Calculated properties

## Sr8N4Se (No. 216)
HSE06 results
formation energy: -0.70 eV/atom

## MgScPt (No. 63)
r2SCAN+SOC results
formation energy: -0.94 eV/atom

## PbGe4SeTe4 (I4/mmm)
LDA results
remark: doubtful: it includes the strain energy of another functional's geometry
formation energy: -0.14 eV/atom

## Ba2Y2Zn3Ag5 (No. 1)
SG4 results
remark: doubtful: it relaxed to a cell whose proportions differ from the given one's by over 8%
formation energy: -0.20 eV/atom

## W2Mo2Te5Se3 (No. 6)
rev-vdW-DF2 results
formation energy: -0.24 eV/atom

## Ca4SeTe3 (Cmmm)
r2SCAN results
formation energy: -2.00 eV/atom

## ScAg2Si2 (No. 139)
PET-OMat-S (machine-learned potential) results
formation energy: -0.25 eV/atom

## MgCdZn3O5 (No. 160)
MACE-MPA-0+D3(BJ) (machine-learned potential) results
formation energy: -1.72 eV/atom

## MoCo8 (No. 139)
HSE06 results
formation energy: -0.01 eV/atom

## Mo3Rh5 (No. 38)
PET-MAD-S 1.6 (machine-learned potential) results
formation energy: -0.22 eV/atom

## BaSn2Te3 (No. 164)
TM results
formation energy: -0.77 eV/atom

## Ti2NbNi (No. 123)
PBEsol results
formation energy: -0.19 eV/atom